crystal  system  theory  remark  energy of mixing from SnTe2 and SnSe2 as such sheets [meV/atom]
SeSnTe  two-dimensional structure  GGA-PBEsol  doubtful: it includes the strain energy of another functional's geometry  10.54